Calculated properties

| Crystal | Space group | Functional | Result |
|---|---|---|---|
| MgO2H2 | Pmn2_1 | r2SCAN | magnetic moment per atom 0.00 μB/atom |
| AgSrLiTe2 | P3m1 | an optimally tuned hybrid (PBE-based) | SR exact-exchange weight from optimal tuning 41.5 %; spatial spread of the Wannier orbital on which the hybrid functional is tuned 3.11 Å² |